## Pt$_{3}$Al$_{7}$ [Im-3m]
r2SCAN results
elastic constant C$_{11}$: 251 GPa
elastic constant C$_{12}$: 83.0 GPa
elastic constant C$_{44}$: 56.9 GPa